Computed values

A surface Zn atom (bonded to 3 O, and to Cl of the adsorbate; 1.6 Å below the adsorbate-free surface's top heavy atom) beside intact adsorbed AlMe2Cl on bare amorphous InGaZnO4 (coverage 0.86 per nm²) was studied in PBEsol ΔSCF on r²SCAN+rVV10 geometries (remark: its lab check passed, but had no case like this; one small patch, and a learned potential made the glass; at best metastable, as a reacted form is lower), where its E$_B$(Zn 2p3/2) − E$_B$(substrate Zn 2p3/2) equals 0.37 eV.